| Formula | Symmetry | Case | Theory | d_max from N to its first coordination shell [Å] | Average lateral strain [%] |
|---|---|---|---|---|---|
| ordered Ga0.75Al0.25N | Pmc21 | -3% uniaxial strain along [100] | GGA-PBE | 1.985 | 0.682 |